First-principles data

VSnSe2S2, 2D slab | DFT-PBE (remark: doubtful: it includes the strain energy of another functional's geometry) | alloy formation energy referenced to the corresponding VSnSe4 and VSnS4 sheets -4.508 meV atom⁻¹
Sr2ZrTiO6 (I4/m), Ba_Sr, sublattice concentration 1/6 | DFT-PBEsol (remark: doubtful: two programs disagree under PBEsol) | ΔE_sub 0.3 eV
Mo4BCP2 (P-3m1), S_P, sublattice concentration 1/8 | DFT-PBE | ΔE_sub 0.2 eV
RuNiGe2 (P21) | DFT-PBE | lattice parameter a 4.755 Å | b 4.831 Å | unit-cell parameter c 4.811 Å | mass per unit volume 9.168 g/cm3 | ⟨dNN⟩ 2.445 Å | β angle of the conventional unit cell 90.14 degrees
SnZnS2 (R3m), 2D slab, 2-layer | rev-vdW-DF2 | average electron effective mass 0.56 m_e
ordered In0.75Ga0.25N (C2/m) | DFT-PBEsol | mass per unit volume 8.296 g/cm3 | ⟨dNN⟩ 2.192 Å | lattice parameter a 10.16 Å | b 4.573 Å | unit-cell parameter c 9.063 Å | β angle of the conventional unit cell 116.6 degrees
Hf2Ti6CN7 (I4/mmm), neutral V_Hf, supercell size: 32 atoms | DFT-PBEsol | density of states N(E) averaged over approximately EF ± 0.4 eV 0.339 states/eV per atom
Pd3Zn (P63/mmc) | rev-vdW-DF2 (remark: doubtful) | density of states N(E) averaged over approximately EF ± 0.4 eV 0.856 states/eV per atom
wurtzite-derived MgGeN2, neutral V_N (site 1 of 2), supercell size: 32 atoms | DFT (LDA) | total spin magnetic moment of the cell 0.999 Bohr magnetons | highest spin magnetic moment among all atomic sites 0.157 Bohr magnetons
IrRh2Co3 (P1) | r²SCAN+rVV10 | total magnetic moment per atom 1.4 μ_B/atom
ε-FeSi | SCAN | theoretical E_gap 0.4 eV [expt.: band gap = 0.06 eV (ε, B20)]
InAlO3 (C2/m) | MACE-MPA-0+D3(BJ) (machine-learned potential) | Debye temperature from elastic constants 513.9 K
ordered Ga0.5Al1.5O3 (R3), Er_Al (site 3 of 3), sublattice concentration 1/12 | DFT-PBEsol | total spin magnetic moment of the cell 3 Bohr magnetons | highest spin magnetic moment among all atomic sites 2.875 Bohr magnetons
ordered GeS0.5Se0.5, neutral V_Se in a sheet, supercell size: 32 atoms | revPBE (remark: doubtful) | electron affinity (EA) 3.4 eV
ScYAlN3 (P3m1), (11-20) facet, 9.5-Å-thick slab | DFT-PBEsol | VBM depth below vacuum 3.2 eV
InGaSb2 (P3m1) | PET-OMat-S (machine-learned potential) | average volume per atom 33 Å³/atom